Compound  Space group  Case  Functional  Remark  Result
hydroxyl-terminated m-HfO2 (-111), 2.3 terminal plus 2.3 bridging OH per nm², at a HF coverage of 0.8 per nm²  -  removal of one surface atom as H2O(g), 1.31 nm^2 surface supercell  RPBE//r²SCAN+rVV10  not checked against measurements; an upper bound  removal energy at the easiest site found, with any ligands taken from the surface 0.80 eV
amorphous SiO2 with 4.1 OH per nm²  -  reaction O-H* + Si(NCO)4 → O-Si(NCO)3* + HNCO, 1.45 nm² cell  rev-vdW-DF2//r²SCAN+rVV10  r2SCAN+rVV10 missed its lab check on barriers; one patch of a glass that a learned potential made; the slab has a lower form  ΔE_TS (vs. separated reactants) 0.32 eV
aluminum (Al)  #225  decohesion at a (111) layer of molybdenum atoms substituting for aluminum, Mo areal density 3.63 nm⁻², i.e. 1 per 4 in-plane primitive cells, uncharged cell, interlayer spacing 2.30 Å at the cut  r2SCAN  this method missed its lab check  relaxed ΔW_sep per Mo atom (bulk-to-surface E_seg, negative if embrittling) 0.45 eV; relative shift of the relaxed separation work from the pure-crystal value 13.8 %
hafnium monosilicide (HfSi)  #62  vacancies created by randomly removing Si atoms, defect-to-lattice-site ratio 6.2:100, corresponding to 12% of the silicon positions  PBEsol  -  RMS atomic displacement from lattice sites 0.06 Å; largest principal strain against the perfect crystal at equal volume (in any cell, uncertain by up to 2 points) 1.1 %
cubic yttrium oxide  #206  substitutional Ni impurity at the Y site (Ni_{Y}), lowest-energy configuration for each charge state  HSEsol  not checked against measurements  lowest principal value of the defect elastic dipole, q = +1, Fermi energy at the valence-band maximum (expansion positive) -20.1 eV; intermediate principal double-force moment of the defect (elastic dipole, positive = expansive), charge +1, Fermi level at the top of the valence band -20.1 eV; P_max(q = +1, E_F = E_VBM), largest eigenvalue of the elastic dipole tensor (positive = expansion) -16.5 eV
dissociation of adsorbed SiH2OH into adsorbed SiHOH and H on Ru(10-11)  -  -  r²SCAN+rVV10//rev-vdW-DF2  the same calculation in rev-vdW-DF2 missed its lab check; the barrier may be far too high, as the path may not begin at the reactant's lowest pose  forward activation barrier from the adsorbed reactant 0.50 eV
0.25 ML O(fcc)/Ir(111)-(2×2)  -  Cl atom (bonded to Ir of the surface) of reacted WCl6 (split into Cl5W (on Ir and O) and Cl (on Ir)), coverage = 0.98/nm2  r²SCAN on r²SCAN+rVV10 geometries  other products may be lower  atoms-in-molecules (AIM) charge on Cl in the ground state -0.38 e; Cl Bader charge (core-hole state, incl. hole charge) 0.07 e; number of electrons gained by the adsorbate on core-hole formation from Bader analysis, which overestimates the charge transfer 0.67
reaction TiClI(g) + e⁻ → TiCl⁺(g) + I(g) + 2e⁻  -  -  ωB97M-V//ωB97X-D3(BJ)  not checked against measurements  0 K thermochemical limit for the reaction 10.43 eV
adlayer of atomic N on N-terminated ε-TaN(10-11)  -  cell cross-section 1.12 nm^2  optB88-vdW//rev-vdW-DF2  not checked against measurements; the surface itself rearranges  mean formation energy per adsorbate at 7.1 per nm², against N2(g) -0.55 eV; mean formation energy per adsorbate at 10.7 per nm², against N2(g) 0.13 eV
amorphous GaZnO_x (Ga/Zn = 1/5)  -  O atom (bonded to 4 Zn; 3.08 Å from the defect) at interstitial H (charge -1; as H on metal; nearest metals Zn at 1.6 Å, Zn at 1.8 Å, Zn at 1.9 Å, Zn at 3.3 Å and Zn at 3.4 Å)  r2SCAN  not checked against measurements; a learned potential made the glass; usually not the lowest form at this charge; without the cell's charged background, about 0.2 eV higher per unit of positive charge; with the core hole its sign may differ  O 1s binding energy shift in the initial-state approximation, relative to the O mean in the pristine film -0.09 eV; O 1s binding energy shift without final-state effects, relative to the same atom in the absence of the defect 0.11 eV
otherwise H-covered Si(001)-2×1  -  reaction SnH3* + H* → SnH2* + H2(g) (elimination from an adsorbed fragment; the group's H leaves with the other site's H) at the two atoms of one dimer (Ge-SnH3 and Ge-H), 2.36 nm² cell  RPBE//r²SCAN+rVV10  not checked against measurements; the path's product lies well above the lowest  backward activation energy from the adsorbed product complex 0.05 eV; maximum rise in energy from any state to a later one on the full reaction and desorption profile 1.44 eV
a free-standing (01-12) film of 8 cation layers cut from α (corundum, R-3c) Ga2O3  -  indexed on a 5.0 × 5.0 × 13.4 Å cell, with 1 H2O taken up on each face per 27 Å² cell  r²SCAN+rVV10  not checked against measurements  bond length averaged over cation layer 1 as counted from each of the two surfaces 1.966 Å; bond length averaged over cation layer 2 as counted from each of the two surfaces 1.988 Å; bond length averaged over cation layer 3 as counted from each of the two surfaces 1.981 Å; bond length averaged over cation layer 4 as counted from each of the two surfaces 1.984 Å
gaseous YCl3(PH3)  -  name: trichloro(phosphine)yttrium  ωB97M-V without VV10//ωB97X-D3(BJ)  -  total dipole moment 3.88 D
SiH3 adsorbed on a β-Si3N4(0001) surface terminated with 6.0 NH2 nm⁻² and 6.0 NH nm⁻²  -  adsorbed as the whole molecule, 0.67 per square nanometre  r²SCAN+rVV10  not checked against measurements  electronic adsorption energy ΔE_ads, exothermic negative -0.24 eV
W (110), bare  -  MoCl5 adsorbed on a full inhibitor layer of bis(dimethylamino)dimethylsilane (bound by SiMe2(NMe2)2 → SiC4H12N* + C2H6N*; 1.3 per nm²), less one molecule per cell,, simulation cell cross-section 1.48 nm²  optB88-vdW//r²SCAN+rVV10  not checked against measurements  molecular ΔE_ads (negative for binding) -5.98 eV
bixbyite indium oxide  #206  substitutional Bi impurity at the In site (Bi_{In}), charge 0, on the In site with 6 O at 2.13 to 2.23 Å, atom: O with 3 In at 2.13 to 2.23 Å and 1 Bi at 2.33 Å, 2.3 Å from the defect  r²SCAN ΔSCF  such values missed their lab check  O 1s core-level shift relative to the perfect crystal -0.11 eV; O 1s BE shift due to initial-state effects, relative to the perfect lattice 0.09 eV; core-hole screening component of the oxygen 1s XPS chemical shift vs. the defect-free crystal -0.20 eV